First-principles data

strontium disulfide in C2/c, #15, neutral Sr-site vacancy, 24-atom supercell by DFT-LDA => total magnetization of the cell 0.002 μ_B, maximum atom-resolved spin moment 0.000 μ_B
SiGe7 in Cm, #8 by DFT (PBEsol) => atomic volume 22.3 Å³/atom
PdAu7Ag4 in P-1, neutral Ag vacancy (next to 3 Ag and 9 Au), 24-atom cell, from the pure elements by hybrid DFT (HSE06) (remark: doubtful: it includes the strain energy of another functional's geometry) => E_form 0.79 eV
ScSbTe in I4/mmm, #139, (100) facet, 6.2 Å slab by SCAN+rVV10 => computed bandgap 0.00 eV
AgCu2Al4 in R-3m, #166 by EAM (force field) => atomic volume 15.5 Å³/atom
RhPtPd6 in P4/mmm, #123, neutral Pd-site vacancy (next to 8 Pd and 4 Pt), 32-atom supercell by DFT (PBEsol) => D(E) averaged from about 0.4 eV below to about 0.4 eV above E_F 1.651 states/eV per atom
Sc8C2N3 in C2/m, #12, (110) facet, 16.6 Å slab by DFT (PBEsol) => E_surf 1.68 J m⁻²
Ta6GaSb in Pm-3, #200, neutral Ta-site vacancy, 32-atom supercell by DFT (r2SCAN) => average outward breathing displacement of the defect's nearest neighbours 0.012 Å, greatest distance moved by any host atom 0.193 Å
Mg5In2Ga in C2/m, neutral Mg vacancy (next to 4 Ga and 8 Mg), 32-atom cell, from the pure elements by DFT (PBEsol) (remark: doubtful) => E_form 0.54 eV
W5Mo in P4/mmm, #123, (101) facet, 12.0 Å slab by DFT (r2SCAN) => D(E) averaged from about 0.2 eV below to about 0.2 eV above E_F 0.638 states/eV per atom
Ru2PtNiAl4 in R-3m, #166, (11-20) facet, 10.5 Å slab by r2SCAN+rVV10 => work function φ 4.99 eV
PdNiF6 in R-3, #148 by hybrid DFT (HSE06) => atomic volume 12.3 Å³/atom
Al6N5P in P31m, #157, neutral N-on-Al antisite (site 2 of 3), 36-atom simulation cell, with respect to the elemental phases by hybrid DFT (HSE06) => E_form 10.60 eV
Hf4AlC2Se in P-6m2 by DFT (PBEsol) => atomic volume 15.9 Å³/atom
Li2ScMnS4 in P2/m, #10, neutral Li-on-Mn antisite, 32-atom supercell by hybrid DFT (HSE06) => D(E) averaged from about 0.4 eV below to about 0.4 eV above E_F 0.022 states/eV per atom, degree of spin polarisation around E_F 78.82 %, total magnetization of the cell 10 μ_B, maximum atom-resolved spin moment 3.998 μ_B
Al5P2Sb3 in I-4m2, (100) surface, 6.2 Å film by HSE12s => computed bandgap 0.16 eV
MoRh3Al2 in P4/mmm, #123 by r2SCAN+rVV10 => E_form -0.80 eV atom⁻¹
CaYPd4Al2 in P-6m2, #187, (11-20) facet, 8.6 Å slab by HSE12s => computed bandgap 0.00 eV
LaPtGeSi in P21/m, #11 by DFT (PBEsol) (remark: doubtful: it relaxed to a cell whose proportions differ from the given one's by over 8%) => lowest zone-centre optic mode frequency (negative when imaginary) 65.30 cm^-1
Hf2TiSe3Te3 in P3m1, #156, P dopant on a Te site (site 3 of 3), sublattice concentration 1/12 by rVV10 => D(E) averaged from about 0.4 eV below to about 0.4 eV above E_F 0.281 states/eV per atom
Hf2SnGeO8 in Cmm2, #35, Ga dopant on a Sn site, sublattice concentration 1/4 by r2SCAN+SOC => energy of substitution 1.57 eV
Ti2V3Fe in R-3m, #166, Nb dopant on a Ti site, 12.5% Nb substitution by DFT (r2SCAN) => D(E) averaged from about 0.4 eV below to about 0.4 eV above E_F 0.872 states/eV per atom
CsPd2F5 in C2/m, #12 by DFT (r2SCAN) => unit-cell edge length a 12.80 Å, cell length b 8.013 Å, unit-cell parameter c 6.211 Å
Fe4RhPt in P2/m, #10 by DFT (r2SCAN) => net magnetization 2.25 μB/atom
ZrTiTe4 in P2/m, #10, In dopant on a Zr site, sublattice concentration 1/4 by hybrid DFT (HSE06) => D(E) averaged from about 0.4 eV below to about 0.4 eV above E_F 0.210 states/eV per atom
Ni5Ge3 in P63/mcm, #193, Sb dopant on a Ge site, sublattice concentration 1/12 by DFT-LDA (remark: doubtful: it includes the strain energy of another functional's geometry) => energy of substitution 1.17 eV
MgNiSn2 in Cmmm, #65, (100) facet, 9.2 Å slab by GAM => work function φ 3.94 eV
RbZnP in P-6m2, #187, (11-20) facet, 12.2 Å slab by MACE-MPA-0 (machine-learned potential) => E_surf 0.42 J m⁻²
CaCoO in P42/mmc, #131 by DFT (PBEsol) => atomic volume 14.0 Å³/atom
ZnGaAlO4 in Imma, #74 by DFT (PBEsol) => E_form -2.31 eV atom⁻¹
WCr4 in I4/m, #87 by MACE-MPA-0 (machine-learned potential) => shear modulus (VRH average) 106.6 GPa, Young's modulus (Voigt–Reuss–Hill average) 281.3 GPa, elastic stiffness coefficient c11 418.1 GPa, elastic stiffness coefficient c12 193.5 GPa, elastic stiffness coefficient c13 158.5 GPa, elastic stiffness coefficient c33 473.5 GPa
Pt2Si in I4/mmm, Ca substituting for Pt, 1 in 16 by AM05 (remark: doubtful: it includes the strain energy of another functional's geometry) => energy of substitution 1.82 eV